Formula; Symmetry; Case; Method; Remark; Result
Sc3ZrCo8; R3m; neutral Sc vacancy (next to 12 Co, 3 Sc and 1 Zr), 36-atom cell; DFT-r2SCAN; -; "average outward movement of the atoms coordinating the defect site -0.057 angstrom; maximum displacement of a host atom from its unrelaxed position 0.426 angstrom"
PdCuP2O7; C2, #5; neutral missing O atom (site 1 of 4), 33 atoms/cell; DFT-PBEsol; not the ground state; "average outward movement of the atoms coordinating the defect site -0.282 angstrom; maximum displacement of a host atom from its unrelaxed position 0.649 angstrom"
Sc4Ag2ZnAl; R-3m, #166; neutral Ag antisite on the Al site, 32 atoms/cell; DFT-r2SCAN; doubtful: the result may have an error that comes from the set-up or the analysis; average outward movement of the atoms coordinating the defect site 0.012 angstrom
MgTi2Pt2; P4/mbm, #127; neutral Mg antisite on the Ti site, 30 atoms/cell; DFT-r2SCAN; -; "average outward movement of the atoms coordinating the defect site 0.026 angstrom; maximum displacement of a host atom from its unrelaxed position 0.113 angstrom"
AgCu4F8; C2/m, #12; neutral Ag antisite on the Cu site (site 1 of 2), 26 atoms/cell; DFT-r2SCAN; -; "average outward movement of the atoms coordinating the defect site 0.283 angstrom; maximum displacement of a host atom from its unrelaxed position 0.456 angstrom"
Y2ScInN4; Cmmm, #65; neutral missing In atom, 32 atoms/cell; DFT-r2SCAN; -; "average outward movement of the atoms coordinating the defect site 0.188 angstrom; maximum displacement of a host atom from its unrelaxed position 0.190 angstrom"
Zr3MoRu2Si3; Cm, #8; neutral missing Si atom (next to 1 Mo, 2 Ru and 6 Zr), 27 atoms/cell; DFT-r2SCAN; -; "average outward movement of the atoms coordinating the defect site -0.013 angstrom; maximum displacement of a host atom from its unrelaxed position 0.125 angstrom"
La2Pt4ZnGa3; P-4m2, #115; neutral Pt antisite on the La site, 30 atoms/cell; DFT-r2SCAN; -; "average outward movement of the atoms coordinating the defect site -0.021 angstrom; maximum displacement of a host atom from its unrelaxed position 0.212 angstrom"
CsH5P2O8; P-1; neutral O vacancy (site 8 of 8), 32-atom cell; DFT-HSE06; -; "average outward movement of the atoms coordinating the defect site -0.675 angstrom; maximum displacement of a host atom from its unrelaxed position 0.741 angstrom"
La8SbP3Te4; R-3m, #166; neutral missing Te atom (site 1 of 2), 32 atoms/cell; DFT-r2SCAN; -; "average outward movement of the atoms coordinating the defect site -0.083 angstrom; maximum displacement of a host atom from its unrelaxed position 0.120 angstrom"
Y4Pd3Cu; Pmm2, #25; neutral Pd antisite on the Cu site, 32 atoms/cell; DFT-r2SCAN; -; "average outward movement of the atoms coordinating the defect site 0.013 angstrom; maximum displacement of a host atom from its unrelaxed position 0.074 angstrom"
Ga6Al2NP7; Pm; neutral Ga vacancy (site 6 of 6), 32-atom cell; DFT-r2SCAN; doubtful: the result may have an error that comes from the set-up or the analysis; average outward movement of the atoms coordinating the defect site 0.329 angstrom
La2YLuO6; R3, #146; neutral missing La atom (site 1 of 2), 30 atoms/cell; DFT-r2SCAN; -; "average outward movement of the atoms coordinating the defect site 0.423 angstrom; maximum displacement of a host atom from its unrelaxed position 0.598 angstrom"
Sc4In3AlN8; Pm; neutral Al-on-In antisite (site 2 of 3), 32-atom cell; DFT-r2SCAN; -; "average outward movement of the atoms coordinating the defect site -0.118 angstrom; maximum displacement of a host atom from its unrelaxed position 0.142 angstrom"
Sc8Ge3BiTe4; R-3m; neutral Sc vacancy (next to 1 Bi, 2 Ge and 3 Te), 32-atom cell; DFT-r2SCAN; -; "average outward movement of the atoms coordinating the defect site -0.031 angstrom; maximum displacement of a host atom from its unrelaxed position 0.270 angstrom"
Cd4Hg2Se3Te3; Pm, #6; neutral missing Cd atom (next to 1 Se and 3 Te), 24 atoms/cell; DFT-r2SCAN; -; "average outward movement of the atoms coordinating the defect site -0.226 angstrom; maximum displacement of a host atom from its unrelaxed position 0.258 angstrom"
NiAgAl3; R3m, #160; neutral missing Ni atom, 35 atoms/cell; DFT-r2SCAN; -; "average outward movement of the atoms coordinating the defect site 0.021 angstrom; maximum displacement of a host atom from its unrelaxed position 0.179 angstrom"
Pt5SnSb; P4/mmm, #123; neutral missing Pt atom (12-fold site), 28 atoms/cell; DFT-r2SCAN; -; "average outward movement of the atoms coordinating the defect site -0.057 angstrom; maximum displacement of a host atom from its unrelaxed position 0.066 angstrom"
WCr3; Fm-3m, #225; neutral W antisite on the Cr site (next to 8 Cr), 32 atoms/cell; DFT-r2SCAN; doubtful; "average outward movement of the atoms coordinating the defect site 0.013 angstrom; maximum displacement of a host atom from its unrelaxed position 0.021 angstrom"
BaYB12; Fm-3m, #225; neutral missing Y atom, 56 atoms/cell; DFT-r2SCAN; -; "average outward movement of the atoms coordinating the defect site 0.005 angstrom; maximum displacement of a host atom from its unrelaxed position 0.013 angstrom"
W3B; Cmcm; neutral W vacancy (11-fold site), 24-atom cell; DFT-r2SCAN; -; "average outward movement of the atoms coordinating the defect site -0.054 angstrom; maximum displacement of a host atom from its unrelaxed position 0.111 angstrom"
Y6ZrO12; R-3, #148; neutral missing O atom (next to 3 Y and 1 Zr), 38 atoms/cell; DFT-r2SCAN; -; "average outward movement of the atoms coordinating the defect site 0.223 angstrom; maximum displacement of a host atom from its unrelaxed position 0.281 angstrom"
Ca3Cu2Ga9; C2/m, #12; neutral missing Ga atom (8-fold site), 28 atoms/cell; DFT-r2SCAN; -; "average outward movement of the atoms coordinating the defect site 0.004 angstrom; maximum displacement of a host atom from its unrelaxed position 0.232 angstrom"
Al4PAs3; Pmn21, #31; neutral missing As atom (site 3 of 3), 32 atoms/cell; DFT-r2SCAN; -; "average outward movement of the atoms coordinating the defect site -0.249 angstrom; maximum displacement of a host atom from its unrelaxed position 0.573 angstrom"